Within r2SCAN meta-GGA, Zn₂LaBa in P4/mmm, #123 is found to have a m(La) of 0.11 μB. Within r2SCAN meta-GGA, PdBa₃NaO₆ in R3̄c, #167 is found to have a m(Pd) of 0.27 μB and a m(O) of 0.10 μB. Fe₆BP₂ in P6̄2m, #189 was studied in r2SCAN meta-GGA, where its m(B) equals -0.16 μB and its m(P) equals -0.08 μB. Within r2SCAN meta-GGA, Pt₉NiFe₂ in P4/mmm, #123 is found to have a m(Fe) of 3.53 μB and a m(Ni) of 0.86 μB. Cu₂NaF₈ in C2/m, #12 was studied in r2SCAN meta-GGA, where its m(Cu) equals 0.30 μB. VK₂RbBr₆ in R3, #146 was studied in r²SCAN+U+rVV10, where its m(V) equals 1.86 μB. AmRa₂K₃O₆ in C2/m, #12 was studied in r2SCAN meta-GGA, where its m(Am) equals 4.10 μB. MnAl₂(PO₄)₂(OH)₂·8H₂O in P1̄, #2 was studied in r²SCAN+U, where its m(Mn) equals 4.29 μB. ZrInFeS₃ in Cmcm, #63 was studied in r2SCAN meta-GGA, where its m(Fe) equals 2.89 μB. Within r2SCAN meta-GGA, CoNbAs in Pnma, #62 is found to have a m(Nb) of 0.04 μB and a m(Co) of 0.84 μB. RuNi₅Cr₂ in Immm, #71 was studied in r2SCAN meta-GGA, where its m(Ru) equals 1.27 μB. Within r²SCAN+U, Y₂CoS₂O₁₄Te₂ in P1̄, #2 is found to have a m(Co) of 2.61 μB. Within r²SCAN+rVV10, 2H-NbSe2 in P63/mmc is found to have a m(Nb) of 0.54 μB. NpNa₅Se₆ in C2/m, #12 was studied in r²SCAN+rVV10, where its m(Np) equals 2.13 μB. K₃PuO₄(OH)₂·2H₂O in P2₁/c, #14 was studied in r2SCAN meta-GGA, where its m(Pu) equals 0.95 μB. Within r²SCAN+U, VLiCs₂F₆ in C2/m, #12 is found to have a m(V) of 1.52 μB. Within r2SCAN meta-GGA, PtPd₂ in I4/mmm, #139 is found to have a m(Pd) of 0.45 μB and a m(Pt) of 0.43 μB. Within r2SCAN meta-GGA, ZnHgCsF₆ in Imma, #74 is found to have a m(Hg) of 0.23 μB and a m(Zn) of 0.12 μB. Within r2SCAN meta-GGA, TcLi₇O₆ in R3, #146 is found to have a m(Tc) of 1.08 μB. Ga₃Cm(BO₃)₄ in R32, #155 was studied in r2SCAN meta-GGA, where its magnetic moment per Cm site equals 6.46 μB. Within r2SCAN meta-GGA, Fe2NiPt8 in C2/m is found to have a m(Fe) of 3.45 μB and a m(Ni) of 1.02 μB. CeNiNpO6 in P-31c was studied in r²SCAN+U, where its m(Ce) equals 0.07 μB, its m(Ni) equals 1.67 μB, its m(Np) equals -1.07 μB and its m(O) equals 0.08 μB. Within r²SCAN+U, BaNiPuO6 in P21/c is found to have a m(Ni) of 0.98 μB. EuHf(PO4)2 in C2/m was studied in r2SCAN meta-GGA, where its m(Eu) equals 6.82 μB.